First-principles data

Task: estimate the r2SCAN with HSE06 band edges result for interstitial Li in BN in F-43m (remark: a lower state may be missing).
Answer: highest thermodynamically stable charge state 1 e and lowest value of q among the stable charge states 0.00 e

Q: What does PBE0-D3(BJ)//ωB97X-D3(BJ) give for the gas-phase dissociative ionization e⁻ + HfCl3(NMe2) → HfCl2(NMe2)⁺ + Cl + 2 e⁻ (remark: not checked against measurements)?
A: The thermochemical onset at 0 K is 12.03 eV.

Q: What does ωB97M-V//ωB97X-D3(BJ) give for the gas-phase dissociation SiH2(nPr)⁺ → SiH(nPr) + H⁺ (remark: not checked against measurements)?
A: The dissociation energy at 0 K is 9.40 eV.

Task: estimate the r2SCAN result for a Ga atom (bonded to 4 O; 3.93 Å from the defect) at an O vacancy holding one H (charge -1; as H on metal; the missing O was bonded to 2 In and 1 Zn; nearest metals Zn at 1.7 Å, In at 1.7 Å, In at 2.3 Å, Zn at 3.2 Å and In at 3.3 Å) in amorphous InGaZnO4 of low density (5.53 g/cm³) (remark: such values missed their lab check; a learned potential made the glass; metals trap two of the electrons, and in HSE06 such forms are almost never as stable as charge +1).
Answer: gallium-71 quadrupolar coupling C_Q 15.2 MHz and quadrupolar asymmetry 0.86

Q: What does ωB97M-V//ωB97X-D3(BJ) give for the gas-phase dissociative electron attachment e⁻ + ZrCpMe → ZrMe⁻ + Cp (remark: not checked against measurements)?
A: The thermochemical onset at 0 K is 3.87 eV.

Q: What does r2SCAN give for Mo on Zr's site in monoclinic ZrO2 in P21/c (net spin 1 μB at charge +1 and 2 μB at charge 0)?
A: The offset ΔQ of the potential energy curve minima for charge states +1 and 0 is 1.61 amu^½ Å and the maximum atomic displacement between charge states +1 and 0 is 0.11 Å.

Q: What does ωB97M-V//PBE0-D3(BJ) give for the gas-phase reaction InH2(iBu) → InH + isobutane (remark: not checked against measurements; unsure, as CCSD(T) disagrees)?
A: The ΔH^‡(298 K), single step is 226.8 kJ mol⁻¹, the Gibbs free energy of activation at 298 K and 1 bar (one step) is 227 kJ mol⁻¹, the Gibbs free energy of activation at 500 K and 1 bar (one step) is 227 kJ mol⁻¹ and the Gibbs free energy of activation at 700 K and 1 bar (one step) is 228 kJ mol⁻¹.

Task: estimate the ωB97M-V/SMD//B3LYP-D4 result for aqueous-phase B–F hydrolysis of [B(OH)3–F]⁻ with H3O⁺ acting as the acid (dissociative mechanism, 3 additional explicit waters, etchant concentration 1 mol/L) (remark: this method missed its lab check).
Answer: ΔG of the reactant complex vs. separated reactants (25 °C) -13.3 kJ mol⁻¹, Gibbs energy of the first transition state relative to the separated reactants (B-F breaks and H transfer, 25 °C) 27.4 kJ/mol, G(intermediate) − G(separated reactants) at 25 °C (bond cleaved, no new bond in its place) -11.3 kJ mol⁻¹, ΔG‡ of TS2 (B–O bond making with H transfer, 25 °C) measured from the separated reactants 23.2 kJ mol⁻¹ and G(product complex) − G(separated reactants) at 25 °C 11.7 kJ mol⁻¹

Task: estimate the ωB97M-V without VV10//ωB97X-D3(BJ) result for gaseous AlBr3(NHMe2) (name: tribromo(dimethylamine)aluminium) (remark: not checked against measurements).
Answer: α_iso (static, electronic) 18.0 Å³

Task: estimate the r2SCAN+rVV10//rev-vdW-DF2 result for CHC* on Al/Rh-terminated RhAl(110) (periodic surface cell of 1.01 square nanometres) (remark: not checked against measurements; the surface itself rearranges; at best metastable in rev-vdW-DF2).
Answer: average formation energy per adsorbate at a coverage of 10.9 nm⁻², relative to gas-phase CH4 and H2 4.56 eV

Q: What does HISS give for an O vacancy plus added H and F near the interface between amorphous Al2O3 and the amorphous InGaZnO4 beneath it (2.4 Å into the a-InGaZnO4 from interface 1) (remark: one site in one model; one charge is only metastable; the glass itself may hold the carrier; the same calculation in HSE06 missed its lab check)?
A: The trap energy ET − EV for the +2/0 transition, with respect to the a-InGaZnO4 valence band is 3.82 eV.

Task: estimate the r2SCAN with semicore states result for an In atom (bonded to 6 O at 2.08 to 2.26 Å) in amorphous oxide with a metal composition of In:Ga:Zn = 4:2:3 (quenched sample no. 4, free of defects) (remark: such values missed their lab check, which had only other elements; a learned potential made the glass).
Answer: quadrupole coupling constant C_Q of ¹¹⁵In -181 MHz

Task: estimate the r2SCAN-D4//ωB97X-D3(BJ) result for the gas-phase ion-pair formation e⁻ + GeCl2(NCMe) → GeCl(NCMe)⁺ + Cl⁻ + e⁻ (NCMe: acetonitrile) (remark: not checked against measurements).
Answer: thermochemical onset at 0 K 6.53 eV

Task: estimate the HSE06 result for a Ga dangling bond (backed by three As) with added H near the interface of HfO2 on GaAs(110) (0.9 Å into the GaAs from interface 1, the upper (110) face of GaAs against HfO2) (remark: one site in one model).
Answer: total spin magnetization in charge state 0 0.00 Bohr magnetons

Task: estimate the ωB97M-V/SMD//B3LYP-D4 result for the aqueous cleavage of the Si-F bond of Si(OH)F2-F by acid hydrolysis with H3O⁺ (3 further explicit waters, etchant at 1 mol/L, associative path) (remark: this method missed its lab check; probably too high, as the hydronium must stay beside the bond).
Answer: G(product complex) − G(separated reactants) at 25 °C 60.2 kJ mol⁻¹

Q: What does r2SCAN+rVV10 give for isolated Na atom on substrate-free single-layer h-BN with a 21.8° misorientation tilt boundary of pentagons and heptagons having homonuclear B-B bonds (binding site reached from above, in-plane periodic sheet, 96 atoms per cell excluding the adatom) (remark: the cell has a second, opposite boundary)?
A: The highest occupied molecular orbital (HOMO) energy with respect to the vacuum on the atom's side of the sheet is -2.85 eV and the absolute LUMO level on the vacuum scale, atom side is -2.01 eV.

Q: What does r2SCAN+rVV10 give for Y on Pd's site in free-standing monolayer PdSe2 (pentagonal) (remark: such values missed their lab check)?
A: The (+/0) thermodynamic transition level above the valence band edge is 0.49 eV, the (+/0) thermodynamic transition level below the conduction band edge is 1.12 eV, the ε(+1/0) vs. vacuum is -5.12 eV, the (0/−) thermodynamic transition level above the valence band edge is 1.02 eV, the (0/−) thermodynamic transition level below the conduction band edge is 0.59 eV and the ε(0/-1) vs. vacuum is -4.59 eV.

Task: estimate the ωB97M-V//ωB97X-D3(BJ) result for the gas-phase dissociation SiH3(OtBu) → SiH2(OtBu) + H (remark: not checked against measurements).
Answer: D_0 3.94 eV

Task: estimate the r2SCAN on r2SCAN+rVV10 geometries result for an N atom (in C6H18N3Zr; bonded to 2 C and Zr; accepting an H bond from N; one of 3 alike) of the adsorbed product of the step N-H* + Zr(NMe2)4 → N-Zr(NMe2)3* + HNMe2 on β-Si3N4 (0001) with surface densities of 6.0 nm⁻² for NH2 and 6.0 nm⁻² for NH (areal coverage of 0.67 per square nanometer) (remark: the product may have lower forms).
Answer: Bader effective charge of nitrogen in the ground state -1.30 e, Bader charge on core-ionised N, counting the hole's positive charge -1.21 e, adsorbate Bader electron gain in the core-hole state (overstates charge transfer) 0.16 and initial-state N 1s CLS range over like atoms (max − min) 0.32 eV

Task: estimate the LDA result for polar orthorhombic (Pca21) HfO2 with Ti on 12.5% of the cation sites ((111) film at 0% biaxial strain, one quasi-random Hf28Ti4O64 cell, single domain, axis 1 the long one and 3 along the polarization as counted from fluorite) (remark: not checked against measurements).
Answer: piezoelectric tensor component e33 -1.60 C m⁻², piezoelectric tensor component e31 -1.90 C m⁻², piezoelectric tensor component e32 -1.66 C m⁻², piezoelectric tensor component e15 -0.34 C m⁻² and piezoelectric tensor component e24 0.81 C m⁻²

Q: What does HISS give for a Ga vacancy with added H near the interface of amorphous HfO2 on amorphous InGa3Zn2O8 (3.0 Å into the amorphous InGa3Zn2O8 from interface 1) (remark: one site in one model; includes a wider rearrangement of the stack; the passivant doesn't stay bonded at the defect; its depth differs with its charge; not checked against measurements)?
A: The Eb(H) at EF = midgap of a-InGa3Zn2O8 (vs. free H atom, Eb > 0 means bound) is 4.63 eV.

Q: What does optB88-vdW//rev-vdW-DF2 give for SiH3Cl* → SiH2Cl* + H* on the Ni/Si-terminated NiSi(010) surface (lattice parameters b < a < c) (remark: the same calculation in rev-vdW-DF2 missed its lab check)?
A: The transition-state energy relative to the adsorbed reactant is 0.12 eV and the transition-state energy referenced to the vapor-phase reactant is -0.73 eV.

Task: estimate the transition-state theory on rev-vdW-DF2//r2SCAN+rVV10 result for the reaction O-[C5H13O2Si]* + MoO2Cl2 → O-MoO2Cl* + [C5H13O2Si]Cl at a full inhibitor layer of trimethoxy(propyl)silane (bound by Si(nPr)(OMe)3 + H* → SiC5H13O2* + CH4O; 1.6 per nm²), less one molecule per cell, on amorphous Ta2O5 with 4.7×10¹⁴ OH/cm² (10 Pa gas pressure, 1.27 nm² cell) (remark: not checked against measurements; an unconfirmed saddle; one patch of a glass that a learned potential made; the slab has a lower form; with estimated vibrations).
Answer: base-10 logarithm of the unimolecular rate constant from the adsorbed state in s⁻¹ at 400 °C -1.9

Task: estimate the RPBE result for the N-doped asymmetric (10 -6 -4 1)/(8 -6 -2 -9) grain boundary (70°) in hcp Ru (minimum-energy arrangement found, solute density 1.99 atoms nm⁻²) (remark: not checked against measurements; a lower structure may exist).
Answer: Ē_seg per solute atom from the most stable bulk Ru site, negative if bound -1.94 eV

Task: estimate the r2SCAN+rVV10 result for wz-GaN with a cation-site Yb concentration of 8.33% (zero pressure, one Ga44Yb4N48 SQS).
Answer: average Born effective charge of Ga perpendicular to the c axis 2.65 e, mean BEC of Ga along c 2.78 e, average Born effective charge of Yb perpendicular to the c axis 2.91 e, mean BEC of Yb along c 3.24 e, average Born effective charge of N perpendicular to the c axis -2.67 e and mean BEC of N along c -2.82 e

Task: estimate the r2SCAN+rVV10 result for initially bare MgO(100), after replacing 0.7 O per nm² by 2 Cl each (1.41 nm² cell).
Answer: valence-band maximum (VBM) of the upper half-slab on the absolute vacuum scale -5.98 eV and E_CBM − E_vac for the slab's top half -1.74 eV

Task: estimate the PBE0-D3(BJ)//ωB97X-D3(BJ) result for the gas-phase dissociative electron attachment e⁻ + ZrCl4(NMe3) → ZrCl4⁻ + NMe3 (remark: not checked against measurements).
Answer: thermochemical onset at 0 K -0.59 eV

Q: What does transition-state theory on PBE0-D3(BJ) give for the gas-phase reaction BMe2(NHiPr) → BMe2(NH2) + propene (remark: not checked against measurements)?
A: The lg(k∞/s⁻¹) at T = 200 °C is -24.0, the lg(k∞/s⁻¹) at T = 300 °C is -17.3 and the lg(k∞/s⁻¹) at T = 400 °C is -12.6.

Task: estimate the ωB97M-V//ωB97X-D3(BJ) result for the gas-phase dissociation MoCpMe2⁺ → MoMe2 + Cp⁺ (remark: not checked against measurements; a ground state's spin is unsure).
Answer: dissociation energy at 0 K 5.43 eV

Task: estimate the harmonic transition-state theory on optB88-vdW//rev-vdW-DF2 result for the reaction Al(N(CH3)2)Br2* → Al(N(CH3)2)Br* + Br* on Al-terminated Al3Ti(110) (remark: the same calculation in rev-vdW-DF2 missed its lab check on barriers).
Answer: log₁₀ of the forward rate constant kf (s⁻¹) at 200 °C 10.9, log₁₀ of the forward rate constant kf (s⁻¹) at 300 °C 11.2, log₁₀ of the forward rate constant kf (s⁻¹) at 400 °C 11.4, 300 °C reverse rate constant per site at unit coverages, log10(k/s⁻¹) 12.0 and log10 γ at 300 °C, γ = reaction probability per gas-surface collision 0.0

Q: What does rev-vdW-DF2 give for the reaction BF* → B* + F* on Mo(321) precovered with 23.4 B per nm² (1.11 nm² cell) (remark: the layer has a lower arrangement that the search missed)?
A: The B-F bond length in the transition state (breaking bond) is 1.91 Å, the ν_imag of the transition state (magnitude, slab frozen) is 57 1/cm, the q_ads(TS), net Bader charge is -0.97 e and the zero-point energy contribution to the forward activation barrier is -0.03 eV.

Task: estimate the r2SCAN-D4/SMD//B3LYP-D4 with no outer waters result for the aqueous conversion of [WO2(C4H3O6)(OH)(H2O)]²⁻ (distorted octahedral, singlet, ligand bound by 1 alcohol O and 1 carboxyl O, protonated at alcohol O) to [WO2(C4H3O6)(OH)]²⁻ (octahedral, singlet, ligand bound by 1 alcohol O and 2 carboxyl O, protonated at alcohol O) (balanced by liquid water; ligand, in any protonation state: L-tartrate) (remark: not checked against measurements).
Answer: standard-state Gibbs free energy change (25 °C) -10.7 kJ mol⁻¹